monoclinic Ti3CN2 in P2_1/m, monoclinic, point defect v(C) (q = 0), simulation box of 24 atoms | revTPSS | density of states N(E) averaged over approximately E_F ± 0.4 eV: 0.358 states/eV per atom
indium(III) phosphide, point defect Cu(i) (q = 0), 32-atom simulation cell, P-rich chemical potentials | DFT-r2SCAN | defect formation enthalpy ΔH_f: 2.03 eV
lonsdaleite germanium, point defect v(Ge) (q = 0), simulation box of 48 atoms | DFT-PBEsol | mean outward displacement of first-shell atoms from the defect site: -0.430 Å | greatest distance moved by any host atom: 0.490 Å
monoclinic Pt3Ni5Si8 (platinum nickel silicide) in Pm, monoclinic, point defect Si(i) (q = 0), 32-atom supercell, elemental reference states | DFT-PBE | defect formation enthalpy ΔH_f: 2.29 eV
cubic intermetallic MnFeNi6 in Fm-3m, cubic | DFT-PBEsol | density of states N(E) averaged over approximately E_F ± 0.4 eV: 0.859 states/eV per atom | spin polarisation of the electronic states near the Fermi level: -22.33 % | maximum spin magnetic moment on a single atom: 3.068 μB
monoclinic Y9Sc2InN12 (yttrium scandium indium nitride) in C2/m, monoclinic | DFT-PBE (remark: doubtful) | electron effective mass: 0.26 m_e
trigonal titanium monoaluminide in P-3m1, trigonal | DFT-PBEsol | density of states N(E) averaged over approximately E_F ± 0.2 eV: 0.780 states/eV per atom | Fermi-surface average of v_F: 3.636 10⁵ m/s
orthorhombic ScAlPAs in Pmn2_1, orthorhombic, (100) face, 6.1 Å thick | DFT-PBE | CBM depth below vacuum: 3.85 eV
ZrNiSi2 in Pmn21 | DFT-PBEsol | a: 3.848 Å | b-axis lattice constant: 5.639 Å | cell length c: 5.173 Å | mass density: 6.097 g cm⁻³ | mean distance to the closest neighbouring atom: 2.442 Å | minimum interatomic distance: 2.343 Å
orthorhombic ordered TaGe0.5Si1.5 in Amm2, orthorhombic, (010) face, 4.6 Å thick | DFT-PBEsol | mean distance to the closest neighbouring atom: 2.557 Å | z_max − z_min of the slab's atomic positions: 2.992 Å | minimum interatomic distance: 2.537 Å
rhombohedral ordered Hg0.5Zn0.5Te in R3m, rhombohedral | DFT-PBEsol | volume: 31.1 Å^3/atom
ilmenite-type potassium metaantimonate, (11-20) face, 11.0 Å thick | PBE+D3(BJ) (remark: doubtful: it includes the strain energy of another functional's geometry) | γ_surf: 0.82 J/m2
rhombohedral ordered In0.2Al0.8P in R3m, rhombohedral, (11-20) face, 7.8 Å thick | PBE+D3 (remark: doubtful: it includes the strain energy of another functional's geometry) | γ_surf: 0.96 J/m2
Ga3ScAl2N6 in P31m, (10-10) surface, 14.5 Å film | DFT-PBEsol | CBM depth below vacuum: 3.66 eV
tetragonal NaAlSi (sodium aluminum silicide) in P4/nmm, tetragonal, point defect Fe(Al), +0.75% (001) epitaxial strain, dopant fraction 1/8 | DFT-PBEsol | substitutional energy: 0.58 eV
MoCoSi in Pnma | DFT-PBEsol | density of states N(E) averaged over approximately E_F ± 0.4 eV: 0.827 states/eV per atom
trigonal NbWSTe3 in P3m1, trigonal, point defect W(Te) (q = 0) (site 1 of 3), simulation box of 24 atoms | rev-vdW-DF2 | mean outward displacement of first-shell atoms from the defect site: -0.117 Å | greatest distance moved by any host atom: 0.130 Å
orthorhombic elemental phosphorus in Cmce, orthorhombic | DFT (LDA) | density of states N(E) averaged over approximately E_F ± 0.4 eV: 0.083 states/eV per atom
monoclinic Ca2Si2As2PBr3 in Cm, monoclinic | DFT-PBEsol | mass density: 3.540 g cm⁻³ | mean distance to the closest neighbouring atom: 2.523 Å | a: 18.57 Å | b-axis lattice constant: 4.038 Å | cell length c: 7.024 Å | conventional unit cell angle β: 97.29 deg
GeSiO4 in Cmmm, (010) surface, 6.1 Å film | PBE+D3(BJ) | CBM depth below vacuum: 5.55 eV
tetragonal MgHfN2 (magnesium hafnium nitride) in I-42d, tetragonal, (110) face, 8.6 Å thick | DFT-PBEsol | CBM depth below vacuum: 2.68 eV
w-boron nitride, point defect v(N) (q = 0), simulation box of 48 atoms | DFT (LDA) | total spin magnetic moment of the cell: 1 μB | maximum spin magnetic moment on a single atom: 0.507 μB
chalcopyrite magnesium silicon nitride, (110) face, 4.9 Å thick | DFT-PBEsol | ionisation energy: 5.06 eV
2H-tungsten telluride, point defect v(Te) (q = 0), simulation box of 24 atoms | PBE0@PBE | computed largest energy gap near the Fermi level: 1.307 eV | computed E_gap (HOMO-LUMO): 1.307 eV [lab value: WTe2 (1T', 6-layer polytype): band gap 0.06 eV (quantum spin Hall monolayer on bilayer graphene/6H-SiC, scanning tunneling spectroscopy)]